Relaxed structures from a DFT study of interstitial O near the interface of Hf0.5Zr0.5O2/SiO2 on Si(001)

They can include metastable forms and reference structures, such as a clean host or a free molecule. Learned potentials proposed many of the starting structures, and made any amorphous part.

A periodic cell (H4Hf17O131Si122Zr16), relaxed in r2SCAN:
290
Lattice="10.8885 0 0 0 10.8885 0 1.0861 -0.355 38.0228" pbc="T T T"
O 2.848 2.738 0.139
O 8.311 8.122 0.196
Si 4.029 3.862 0.286
Si 9.458 9.274 0.263
Si 1.588 1.737 0.412
Si 2.002 7.053 0.379
Si 4.099 9.395 0.417
Si 7.201 6.973 0.495
Si 7.508 1.804 0.566
Si 9.178 3.584 0.6
Si 0.237 8.151 1.542
Si 2.821 0.058 1.612
Si 5.669 2.785 1.649
Si 8.479 0.026 1.714
Si 3.025 5.468 1.723
Si 5.628 8.198 1.739
Si 0.096 2.769 1.849
Si 8.306 5.389 1.797
Si 4.264 1.385 2.975
Si 9.779 6.801 2.999
Si 1.523 9.538 2.998
Si 7.026 9.579 3.045
Si 1.553 4.163 3.07
Si 4.337 6.812 3.129
Si 9.777 1.302 3.194
Si 6.92 4.109 3.157
Si 5.62 0.032 4.383
Si 2.92 2.744 4.376
Si 8.339 2.712 4.442
Si 0.206 5.495 4.442
Si 2.903 8.196 4.387
Si 8.395 8.172 4.369
Si 5.638 5.472 4.534
Si 0.248 10.842 4.494
Si 1.596 1.379 5.79
Si 6.968 1.37 5.784
Si 4.24 4.088 5.802
Si 9.721 4.099 5.778
Si 7.047 6.843 5.806
Si 1.557 6.853 5.785
Si 9.723 9.505 5.797
Si 4.274 9.55 5.766
Si 8.348 0.004 7.115
Si 5.621 2.736 7.143
Si 11.089 2.734 7.134
Si 2.897 5.477 7.136
Si 5.649 8.197 7.14
Si 2.938 0.024 7.164
Si 8.38 5.457 7.168
Si 11.08 8.166 7.167
Si 4.295 1.388 8.532
Si 9.702 1.367 8.48
Si 1.546 4.122 8.495
Si 6.983 4.089 8.503
Si 4.279 6.816 8.495
Si 9.729 6.816 8.545
Si 1.554 9.537 8.506
Si 7.012 9.556 8.507
Si 11.038 -0.013 9.84
Si 2.929 2.789 9.849
Si 5.676 0.032 9.874
Si 8.331 2.712 9.857
Si 11.082 5.448 9.891
Si 5.63 5.453 9.867
Si 2.933 8.185 9.862
Si 8.351 8.19 9.884
Si 1.532 1.39 11.096
Si 9.669 4.087 11.203
Si 1.565 6.828 11.226
Si 6.969 6.829 11.224
Si 4.332 9.546 11.203
Si 7.012 1.363 11.296
Si 4.294 4.113 11.278
Si 9.687 9.548 11.283
Si 2.943 0.09 12.415
Si 11.025 2.658 12.467
Si 2.94 5.521 12.615
Si 8.325 5.475 12.568
Si 5.659 8.193 12.636
Si 11.09 8.181 12.592
Si 8.31 -0.029 12.721
Si 5.655 2.733 12.657
Si 1.505 4.049 13.729
Si 1.642 9.616 13.768
Si 4.263 1.316 13.938
Si 9.71 6.819 13.943
Si 9.743 1.337 13.986
Si 6.995 4.137 14.008
Si 4.23 6.934 14.049
Si 6.979 9.484 14.171
Si 2.609 2.521 15.072
Si 10.911 5.189 15.092
Si 0.536 0.191 15.197
Si 8.67 3.001 15.229
Si 3.258 8.781 15.239
Si 5.831 5.77 15.29
Si 5.074 10.408 15.256
Si 8.216 7.843 15.476
O 1.553 1.398 15.622
O 9.809 4.101 15.703
O 7.032 6.762 15.791
H 0.813 5.823 16.171
O 3.051 3.327 16.411
O 8.032 2.304 16.562
O 11.199 10.264 16.606
H 5.347 -0.044 16.656
O 5.068 5.359 16.67
O 2.476 8.652 16.708
O 8.901 8.101 16.956
Si 1.283 9.369 17.571
Si 2.57 3.373 17.955
O 10.018 5.926 18.007
Si 7.819 2.795 18.094
O 6.484 3.716 18.115
O 1.047 3.962 18.062
Si 5.234 4.738 18.136
Si 9.773 7.518 18.208
O 11.212 8.257 18.25
O 9.238 3.474 18.52
O 2.701 1.891 18.566
O 3.772 4.238 18.644
Si 10.501 4.506 18.653
O 1.984 10.255 18.73
O 7.404 1.552 19.016
O 5.691 5.832 19.257
Si 2.116 0.763 19.551
O 8.977 7.773 19.63
O 0.635 1.299 19.943
O 6.693 10.108 19.978
O 10.758 4.767 20.218
Si 7.575 0.575 20.279
O 9.184 0.342 20.413
O 7.789 4.866 20.685
Si 6.215 5.428 20.726
O 3.004 0.592 20.888
Si 10.447 1.066 21.098
Si 9.191 8.047 21.221
O 7.998 3.552 21.332
O 5.324 4.268 21.425
Hf 5.993 8.936 21.374
O 6.345 6.819 21.512
O 10.405 8.965 21.551
O 7.147 1.1 21.733
O 3.291 5.8 21.696
Zr 9.75 4.507 21.845
O 4.146 8.295 21.929
O 10.203 2.432 21.995
O 9.3 6.64 22.083
O 7.874 8.669 22.071
O 2.928 3.151 22.176
Si 3.924 4.403 22.219
O 1.559 7.691 22.2
O 11.045 0.262 22.378
Si 3.039 7.221 22.415
O 5.303 10.397 22.641
Hf 3.237 1.048 22.803
O 11.341 4.799 23.194
Zr 0.691 9.239 23.155
O 2.579 9.997 23.341
Zr 7.619 6.749 23.411
Hf 6.617 0.881 23.621
O 4.951 2.01 23.653
O 1.664 1.816 23.768
O 6.499 5.094 23.803
O 3.873 4.631 23.873
Hf 10.489 1.567 23.981
O 8.888 4.938 23.976
O 8.455 2.005 24.055
O 3.365 7.227 24.09
O 5.888 7.68 24.096
Hf 1.896 3.825 24.211
Zr 4.427 9.243 24.197
O 11.513 7.835 24.738
Zr 10.481 6.027 24.808
O 10.655 10.636 24.798
O 8.783 7.516 24.86
O 6.311 10.161 24.917
Zr 7.552 3.66 25.026
Hf 5.062 5.962 25.005
O 3.777 0.339 25.133
O 11.04 3.09 25.303
O 1.442 5.476 25.524
O 6.623 1.691 25.625
Zr 4.587 2.238 25.83
O 5.631 4.065 25.917
O 2.742 3.033 25.962
Hf 2.181 7.326 26.076
O 3.735 8.773 26.112
O 6.752 6.293 26.334
O 3.814 6.053 26.562
O 8.656 9.761 26.615
O 9.822 6.006 26.681
Zr 6.848 -0.241 26.82
Hf 10.56 10.456 26.84
O 1.494 0.799 26.919
O 8.028 3.758 26.945
Hf 8.335 7.604 26.864
O 1.292 9.128 26.946
Zr 3.051 10.481 26.991
O 9.969 1.485 27.116
Hf 0.953 2.735 27.208
O 4.758 0.858 27.427
O 6.541 8.79 27.63
Zr 6.524 4.929 27.908
O 1.924 6.874 28.115
O 9.977 7.923 28.137
O 7.327 1.129 28.261
O 10.419 3.933 28.271
O 4.939 3.606 28.397
O 2.27 3.757 28.401
Hf 8.902 2.521 28.452
Zr 3.376 5.467 28.552
O 8.038 6.178 28.603
Hf 9.972 5.865 28.844
O 5.238 6.382 28.916
O 10.631 10.341 28.938
O 2.793 9.71 28.971
Zr 0.842 8.519 29.07
Zr 5.641 1.876 29.267
O 0.926 1.867 29.431
O 7.306 3.477 29.463
Hf 5.795 8.314 29.463
O 5.446 10.458 29.732
O 3.756 1.499 29.96
O 11.102 6.923 30.215
O 9.27 1.896 30.35
Hf 2.368 2.945 30.29
O 2.961 5.074 30.455
O 7.397 8.18 30.463
Hf 3.648 10.36 30.604
Zr 10.896 0.494 30.67
O 9.55 4.693 30.808
O 4.434 8.459 30.974
O 0.905 9.365 30.991
O 5.839 2.542 31.322
Zr 7.924 3.261 31.482
O 1.99 0.868 31.682
O 1.049 3.697 31.711
Si 10.579 4.517 32.032
Si 7.72 8.412 32.028
O 3.483 3.347 32.181
O 7.09 4.971 32.156
Hf 11.172 7.866 32.237
O 2.405 7.216 32.34
O 9.182 7.857 32.3
O 9.885 0.129 32.39
O 7.473 9.966 32.375
Si 4.839 2.602 32.609
Zr 2.52 5.178 32.556
O 7.787 1.715 32.714
O 11.227 5.817 32.724
O 3.233 9.84 32.775
O 6.513 7.615 32.865
Si 8.401 0.258 33.012
O 4.3 1.108 32.984
O 4.744 5.955 33.047
Hf 4.071 7.956 33.039
Si 2.777 0.48 33.074
O 9.765 3.599 33.138
Si 6.39 5.96 33.19
O 5.447 3.332 33.936
O 11.208 8.729 34.023
O 1.947 0.782 34.392
O 2.443 5.218 34.518
O 8.236 0.07 34.632
O 7.199 5.841 34.6
Si 9.988 3.443 34.799
O 3.421 7.635 34.901
O 11.513 2.885 35.138
O 8.792 2.513 35.326
O 9.268 7.472 35.331
O 3.488 2.556 35.411
O 9.648 4.916 35.361
Si 1.961 1.961 35.517
Si 5.113 2.817 35.464
Si 2.451 6.478 35.536
Si 10.761 8.152 35.453
Si 7.807 1.255 35.644
O 6.197 1.59 35.618
Si 8.499 6.064 35.561
O 11.831 6.999 35.83
O 5.436 3.828 36.705
O 10.806 9.241 36.69
O 1.865 1.277 36.984
O 2.88 5.902 36.996
O 8.162 0.796 37.142
O 7.878 5.996 37.061
H 5.833 9.611 37.228
H 10.75 3.65 37.292
O 4.101 7.906 37.965

A periodic cell (H4Hf17O131Si122Zr16), relaxed in r2SCAN:
290
Lattice="10.8885 0 0 0 10.8885 0 1.0861 -0.355 38.0228" pbc="T T T"
O 2.847 2.738 0.139
O 8.31 8.121 0.196
Si 4.028 3.862 0.286
Si 9.458 9.274 0.263
Si 1.588 1.737 0.412
Si 2.002 7.053 0.379
Si 4.099 9.394 0.417
Si 7.2 6.973 0.495
Si 7.508 1.803 0.565
Si 9.178 3.584 0.599
Si 0.236 8.151 1.542
Si 2.821 0.058 1.612
Si 5.669 2.785 1.649
Si 8.479 0.025 1.714
Si 3.024 5.467 1.723
Si 5.628 8.198 1.739
Si 0.096 2.768 1.849
Si 8.306 5.388 1.797
Si 4.264 1.385 2.975
Si 9.778 6.8 2.999
Si 1.522 9.537 2.998
Si 7.026 9.578 3.044
Si 1.552 4.163 3.07
Si 4.336 6.811 3.129
Si 9.776 1.302 3.194
Si 6.919 4.109 3.157
Si 5.619 0.032 4.383
Si 2.919 2.744 4.376
Si 8.338 2.712 4.442
Si 0.205 5.495 4.442
Si 2.903 8.196 4.387
Si 8.394 8.172 4.369
Si 5.637 5.472 4.534
Si 0.247 10.842 4.494
Si 1.595 1.379 5.79
Si 6.967 1.37 5.784
Si 4.239 4.088 5.802
Si 9.721 4.098 5.778
Si 7.047 6.843 5.806
Si 1.556 6.853 5.785
Si 9.723 9.505 5.797
Si 4.273 9.55 5.766
Si 8.348 0.004 7.116
Si 5.62 2.736 7.143
Si 11.088 2.734 7.134
Si 2.897 5.477 7.137
Si 5.648 8.197 7.14
Si 2.937 0.024 7.164
Si 8.379 5.457 7.168
Si 11.08 8.166 7.168
Si 4.295 1.388 8.533
Si 9.701 1.367 8.48
Si 1.546 4.122 8.495
Si 6.983 4.089 8.503
Si 4.278 6.816 8.495
Si 9.728 6.816 8.545
Si 1.553 9.537 8.506
Si 7.011 9.556 8.507
Si 11.038 -0.013 9.84
Si 2.928 2.789 9.849
Si 5.676 0.032 9.874
Si 8.331 2.712 9.857
Si 11.082 5.448 9.891
Si 5.629 5.452 9.867
Si 2.932 8.185 9.862
Si 8.351 8.19 9.885
Si 1.532 1.39 11.097
Si 9.668 4.087 11.203
Si 1.564 6.828 11.226
Si 6.969 6.829 11.224
Si 4.331 9.546 11.204
Si 7.011 1.362 11.296
Si 4.293 4.113 11.278
Si 9.686 9.548 11.283
Si 2.942 0.09 12.416
Si 11.025 2.658 12.468
Si 2.94 5.521 12.615
Si 8.325 5.475 12.568
Si 5.659 8.193 12.636
Si 11.089 8.181 12.593
Si 8.31 -0.029 12.721
Si 5.655 2.733 12.657
Si 1.504 4.049 13.73
Si 1.641 9.616 13.768
Si 4.262 1.315 13.938
Si 9.709 6.819 13.943
Si 9.742 1.337 13.986
Si 6.994 4.137 14.009
Si 4.229 6.934 14.049
Si 6.978 9.484 14.171
Si 2.609 2.521 15.072
Si 10.91 5.189 15.093
Si 0.536 0.191 15.197
Si 8.67 3.001 15.229
Si 3.257 8.781 15.239
Si 5.83 5.77 15.29
Si 5.073 10.408 15.257
Si 8.216 7.843 15.476
O 1.552 1.398 15.622
O 9.808 4.101 15.704
O 7.031 6.762 15.791
H 0.812 5.824 16.171
O 3.05 3.327 16.411
O 8.032 2.304 16.563
O 11.198 10.264 16.607
H 5.347 -0.044 16.656
O 5.067 5.36 16.67
O 2.476 8.652 16.709
O 8.9 8.101 16.956
Si 1.282 9.369 17.571
Si 2.57 3.372 17.955
O 10.018 5.926 18.007
Si 7.819 2.796 18.095
O 6.486 3.72 18.115
O 1.047 3.962 18.063
Si 5.234 4.739 18.137
Si 9.772 7.518 18.208
O 11.211 8.257 18.25
O 9.239 3.473 18.521
O 2.701 1.89 18.565
O 3.772 4.237 18.644
Si 10.501 4.506 18.654
O 1.983 10.255 18.731
O 7.401 1.554 19.017
O 5.689 5.834 19.257
Si 2.116 0.763 19.551
O 8.976 7.772 19.63
O 0.635 1.3 19.943
O 6.692 10.109 19.977
O 10.758 4.769 20.219
Si 7.575 0.576 20.278
O 9.184 0.344 20.41
O 7.789 4.868 20.686
Si 6.214 5.429 20.725
O 3.005 0.592 20.888
Si 10.446 1.067 21.097
Si 9.191 8.047 21.22
O 7.998 3.552 21.328
O 5.323 4.268 21.424
Hf 5.993 8.937 21.373
O 6.344 6.821 21.511
O 10.405 8.966 21.549
O 7.149 1.099 21.734
O 3.291 5.8 21.695
Zr 9.749 4.507 21.845
O 4.146 8.296 21.928
O 10.202 2.433 21.994
O 9.301 6.641 22.084
O 7.874 8.669 22.07
O 2.928 3.152 22.175
Si 3.924 4.403 22.218
O 1.558 7.691 22.199
O 11.044 0.263 22.378
Si 3.038 7.222 22.414
O 5.302 10.398 22.641
Hf 3.237 1.048 22.803
O 11.341 4.799 23.194
Zr 0.69 9.24 23.153
O 2.578 9.997 23.34
Zr 7.618 6.75 23.41
Hf 6.616 0.881 23.621
O 4.951 2.011 23.653
O 1.663 1.816 23.767
O 6.499 5.095 23.802
O 3.872 4.632 23.872
Hf 10.488 1.567 23.98
O 8.887 4.938 23.975
O 8.454 2.005 24.055
O 3.364 7.227 24.089
O 5.888 7.68 24.096
Hf 1.895 3.825 24.21
Zr 4.426 9.243 24.196
O 11.512 7.835 24.737
Zr 10.48 6.027 24.807
O 10.654 10.636 24.798
O 8.783 7.516 24.86
O 6.311 10.161 24.916
Zr 7.551 3.66 25.026
Hf 5.061 5.962 25.004
O 3.776 0.339 25.132
O 11.039 3.09 25.302
O 1.441 5.476 25.523
O 6.622 1.692 25.625
Zr 4.586 2.238 25.83
O 5.63 4.065 25.916
O 2.741 3.033 25.961
Hf 2.18 7.326 26.075
O 3.734 8.773 26.11
O 6.751 6.293 26.334
O 3.813 6.054 26.561
O 8.655 9.761 26.614
O 9.821 6.006 26.68
Zr 6.847 -0.241 26.82
Hf 10.559 10.456 26.839
O 1.493 0.798 26.919
O 8.027 3.758 26.944
Hf 8.334 7.604 26.863
O 1.29 9.127 26.945
Zr 3.05 10.481 26.99
O 9.968 1.485 27.115
Hf 0.952 2.735 27.207
O 4.758 0.857 27.427
O 6.54 8.79 27.629
Zr 6.523 4.929 27.907
O 1.923 6.874 28.114
O 9.976 7.922 28.137
O 7.327 1.128 28.261
O 10.419 3.933 28.271
O 4.939 3.604 28.394
O 2.269 3.756 28.401
Hf 8.901 2.52 28.451
Zr 3.374 5.467 28.551
O 8.037 6.177 28.602
Hf 9.971 5.864 28.843
O 5.237 6.382 28.916
O 10.63 10.341 28.937
O 2.792 9.71 28.97
Zr 0.841 8.519 29.07
Zr 5.641 1.875 29.266
O 0.926 1.867 29.43
O 7.305 3.477 29.462
Hf 5.793 8.313 29.463
O 5.445 10.458 29.731
O 3.755 1.498 29.959
O 11.101 6.923 30.215
O 9.27 1.896 30.349
Hf 2.367 2.945 30.289
O 2.961 5.073 30.455
O 7.396 8.18 30.462
Hf 3.647 10.36 30.604
Zr 10.896 0.494 30.669
O 9.549 4.693 30.808
O 4.433 8.459 30.973
O 0.904 9.365 30.99
O 5.838 2.542 31.321
Zr 7.923 3.26 31.481
O 1.989 0.867 31.681
O 1.048 3.697 31.71
Si 10.578 4.516 32.032
Si 7.72 8.411 32.027
O 3.483 3.346 32.181
O 7.09 4.971 32.155
Hf 11.172 7.866 32.237
O 2.405 7.216 32.34
O 9.181 7.857 32.299
O 9.884 0.129 32.389
O 7.473 9.966 32.374
Si 4.838 2.602 32.608
Zr 2.519 5.178 32.555
O 7.786 1.715 32.713
O 11.226 5.817 32.724
O 3.232 9.84 32.775
O 6.512 7.615 32.865
Si 8.401 0.258 33.011
O 4.299 1.107 32.984
O 4.744 5.955 33.046
Hf 4.07 7.955 33.039
Si 2.777 0.48 33.074
O 9.764 3.599 33.137
Si 6.39 5.96 33.189
O 5.446 3.332 33.935
O 11.207 8.729 34.022
O 1.947 0.782 34.391
O 2.442 5.218 34.518
O 8.235 0.07 34.631
O 7.198 5.841 34.6
Si 9.987 3.443 34.798
O 3.42 7.635 34.901
O 11.512 2.885 35.138
O 8.792 2.513 35.325
O 9.268 7.472 35.331
O 3.487 2.556 35.411
O 9.647 4.916 35.36
Si 1.961 1.961 35.517
Si 5.113 2.817 35.463
Si 2.45 6.478 35.536
Si 10.76 8.152 35.453
Si 7.807 1.254 35.644
O 6.196 1.59 35.617
Si 8.498 6.064 35.561
O 11.831 6.998 35.83
O 5.435 3.828 36.704
O 10.805 9.24 36.689
O 1.864 1.277 36.984
O 2.879 5.902 36.995
O 8.162 0.796 37.142
O 7.878 5.995 37.061
H 5.833 9.611 37.228
H 10.749 3.649 37.292
O 4.1 7.905 37.965

A periodic cell (H4Hf17O131Si122Zr16), relaxed in r2SCAN:
290
Lattice="10.8885 0 0 0 10.8885 0 1.0861 -0.355 38.0228" pbc="T T T"
O 2.863 2.744 0.138
O 8.326 8.127 0.196
Si 4.04 3.872 0.285
Si 9.469 9.284 0.262
Si 1.603 1.744 0.413
Si 2.015 7.059 0.381
Si 4.116 9.397 0.407
Si 7.215 6.981 0.499
Si 7.522 1.813 0.566
Si 9.197 3.592 0.595
Si 0.254 8.164 1.536
Si 2.841 0.064 1.602
Si 5.686 2.799 1.645
Si 8.496 0.036 1.712
Si 3.041 5.477 1.723
Si 5.645 8.209 1.737
Si 0.114 2.779 1.848
Si 8.328 5.397 1.792
Si 4.285 1.392 2.965
Si 9.8 6.809 2.991
Si 1.544 9.546 2.989
Si 7.046 9.587 3.04
Si 6.941 4.119 3.149
Si 1.573 4.171 3.067
Si 4.358 6.819 3.125
Si 9.798 1.31 3.188
Si 5.642 0.043 4.374
Si 8.362 2.723 4.43
Si 2.943 2.751 4.368
Si 0.228 5.506 4.434
Si 2.925 8.205 4.377
Si 8.418 8.181 4.36
Si 0.273 -0.037 4.484
Si 5.663 5.48 4.527
Si 1.622 1.385 5.78
Si 6.994 1.381 5.769
Si 4.268 4.093 5.792
Si 9.746 4.107 5.764
Si 1.582 6.862 5.774
Si 7.073 6.85 5.797
Si 9.749 9.513 5.785
Si 4.297 9.558 5.754
Si 8.376 0.017 7.097
Si 0.227 2.744 7.118
Si 5.651 2.742 7.131
Si 2.927 5.487 7.119
Si 5.674 8.205 7.125
Si 2.965 0.031 7.153
Si 8.408 5.465 7.156
Si 0.22 8.175 7.155
Si 4.33 1.389 8.518
Si 9.732 1.377 8.463
Si 1.579 4.129 8.471
Si 7.014 4.097 8.489
Si 4.306 6.825 8.481
Si 9.76 6.824 8.529
Si 1.584 9.542 8.496
Si 7.039 9.569 8.481
Si 11.071 -0.001 9.822
Si 8.363 2.718 9.841
Si 2.967 2.8 9.82
Si 5.661 5.464 9.848
Si 5.704 0.025 9.863
Si 11.124 5.457 9.868
Si 2.964 8.19 9.855
Si 8.381 8.21 9.853
Si 1.582 1.396 11.065
Si 9.714 4.098 11.171
Si 1.602 6.828 11.22
Si 6.996 6.859 11.189
Si 4.365 9.537 11.208
Si 7.04 1.362 11.27
Si 4.323 4.122 11.254
Si 9.718 9.557 11.256
Si 2.98 0.099 12.402
Si 11.084 2.671 12.427
Si 8.375 5.519 12.5
Si 5.681 2.736 12.62
Si 2.985 5.524 12.613
Si 11.121 8.193 12.566
Si 8.338 -0.029 12.694
Si 5.685 8.175 12.652
Si 1.551 4.051 13.72
Si 1.68 9.613 13.745
Si 4.296 1.328 13.929
Si 9.8 1.34 13.915
Si 7.038 4.181 13.894
Si 9.736 6.844 13.916
Si 4.268 6.9 14.097
Si 7.008 9.489 14.161
Si 2.63 2.509 15.075
Si 8.729 3.061 15.058
Si 10.957 5.223 15.051
Si 0.554 0.178 15.165
Si 3.288 8.784 15.234
Si 5.103 10.414 15.242
Si 5.891 5.703 15.314
Si 8.228 7.841 15.464
O 1.574 1.375 15.606
O 9.851 4.125 15.634
O 7.054 6.752 15.78
H 0.836 5.859 16.146
O 7.995 2.376 16.329
O 3.058 3.279 16.438
H 5.375 -0.039 16.643
O 11.185 10.239 16.564
O 5.275 5.138 16.709
O 2.501 8.682 16.703
O 8.898 8.097 16.95
Si 1.264 9.35 17.543
Si 7.858 2.608 17.908
Si 2.544 3.361 17.97
O 1.029 3.991 18.017
O 9.962 5.879 17.965
O 6.413 3.288 18.195
Si 5.33 4.498 18.186
Si 9.771 7.477 18.181
O 11.224 8.191 18.185
O 9.199 3.393 18.429
O 7.742 1.113 18.507
O 2.518 1.897 18.627
Si 10.449 4.454 18.593
O 3.799 4.164 18.654
O 1.893 10.247 18.734
O 5.948 5.524 19.279
Si 1.923 0.746 19.577
O 9.023 7.728 19.625
Si 7.444 0.48 19.949
O 11.27 1.172 19.929
O 6.635 9.962 19.868
O 10.688 4.684 20.167
O 8.888 0.321 20.669
O 6.491 1.531 20.816
Si 6.38 5.227 20.815
O 2.787 0.618 20.93
O 7.85 4.649 21.118
Si 10.248 1.034 21.156
Si 9.252 8.022 21.212
Hf 6.027 8.821 21.344
O 5.301 4.202 21.487
O 6.345 6.717 21.488
O 10.44 8.997 21.494
O 3.3 5.815 21.703
Zr 9.746 4.497 21.838
O 7.228 1.8 22.047
O 10.027 2.449 21.984
O 4.163 8.315 21.964
O 7.907 8.599 22.03
O 9.407 6.645 22.114
O 2.865 3.195 22.211
Si 3.911 4.413 22.245
O 1.574 7.719 22.184
O 10.909 0.284 22.434
Si 3.044 7.23 22.423
O 5.536 10.333 22.618
Hf 3.135 1.103 22.817
Zr 0.693 9.255 23.14
O 11.326 4.839 23.175
Zr 7.609 6.665 23.338
O 2.581 10.021 23.317
Hf 6.567 0.902 23.718
O 4.862 1.974 23.689
O 1.583 1.848 23.768
O 3.843 4.646 23.902
O 6.472 5.061 23.854
O 8.872 4.887 23.967
Hf 10.431 1.562 24.051
O 3.355 7.238 24.095
O 5.898 7.649 24.069
O 8.432 1.959 24.177
Hf 1.857 3.861 24.223
Zr 4.446 9.242 24.174
O 11.485 7.857 24.711
Zr 10.439 6.048 24.781
O 8.726 7.472 24.834
O 10.663 10.639 24.841
Hf 5.051 5.973 25.027
O 6.193 10.142 25.028
Zr 7.52 3.656 25.071
O 3.692 0.354 25.156
O 11.002 3.121 25.323
O 1.404 5.504 25.511
O 6.557 1.694 25.657
Zr 4.523 2.24 25.86
O 2.688 3.049 25.97
O 5.593 4.063 25.962
Hf 2.153 7.338 26.07
O 3.711 8.773 26.084
O 6.712 6.289 26.369
O 3.777 6.063 26.572
O 8.612 9.759 26.608
O 9.795 6.011 26.668
Hf 8.306 7.59 26.846
O 1.262 9.126 26.949
Hf 10.518 10.445 26.871
Zr 6.794 10.616 26.894
O 1.456 0.8 26.955
O 7.999 3.759 26.979
Zr 3.014 10.474 26.982
O 9.932 1.484 27.124
Hf 0.918 2.737 27.221
O 4.712 0.859 27.45
O 6.529 8.755 27.665
Zr 6.49 4.926 27.94
O 1.879 6.869 28.114
O 9.954 7.933 28.124
O 7.297 1.131 28.29
O 10.39 3.935 28.281
O 4.902 3.603 28.435
O 2.241 3.754 28.412
Hf 8.877 2.519 28.476
Zr 3.334 5.471 28.557
O 8.018 6.178 28.611
Hf 9.95 5.872 28.837
O 5.203 6.37 28.939
O 2.764 9.69 28.977
O 10.6 10.342 28.963
Zr 11.706 8.519 29.078
Zr 5.611 1.88 29.289
O 0.898 1.872 29.455
O 7.282 3.479 29.484
Hf 5.777 8.29 29.494
O 5.418 10.433 29.723
O 3.733 1.487 29.986
O 11.066 6.932 30.22
Hf 2.348 2.945 30.302
O 9.246 1.894 30.371
O 2.923 5.079 30.463
O 7.382 8.165 30.491
Hf 3.619 10.343 30.605
Zr 10.879 0.494 30.694
O 9.533 4.69 30.816
O 4.412 8.449 30.993
O 0.896 9.365 31.002
O 5.823 2.536 31.338
Zr 7.907 3.263 31.501
O 1.969 0.866 31.699
O 1.033 3.691 31.728
Si 10.563 4.514 32.038
Si 7.705 8.412 32.052
O 3.472 3.353 32.186
O 7.072 4.977 32.165
Hf 11.158 7.866 32.246
O 9.168 7.864 32.328
O 9.867 0.128 32.41
O 2.389 7.217 32.356
O 7.454 9.969 32.386
Si 4.822 2.603 32.622
Zr 2.502 5.179 32.566
O 7.77 1.718 32.735
O 11.211 5.817 32.727
O 3.222 9.841 32.785
O 6.495 7.62 32.892
Si 8.382 0.26 33.027
O 4.283 1.114 33.007
Si 2.765 0.48 33.086
O 9.748 3.601 33.147
O 4.729 5.956 33.063
Hf 4.055 7.956 33.058
Si 6.375 5.962 33.206
O 5.438 3.337 33.943
O 11.208 8.727 34.03
O 1.938 0.78 34.407
O 2.423 5.219 34.529
O 8.219 0.069 34.646
O 7.191 5.839 34.612
Si 9.978 3.444 34.806
O 3.404 7.637 34.917
O 11.504 2.885 35.142
O 8.784 2.514 35.337
O 9.261 7.476 35.337
O 3.479 2.566 35.418
O 9.643 4.918 35.368
Si 1.955 1.965 35.525
Si 5.105 2.825 35.471
Si 2.436 6.477 35.548
Si 10.755 8.155 35.46
O 6.187 1.597 35.631
Si 8.494 6.067 35.567
Si 7.797 1.258 35.655
O 11.818 6.998 35.848
O 5.435 3.843 36.703
O 10.806 9.252 36.688
O 1.866 1.284 36.993
O 2.876 5.902 37.004
O 7.879 6.002 37.069
O 8.159 0.798 37.151
H 5.85 9.609 37.217
H 10.771 3.658 37.289
O 4.119 7.904 37.959
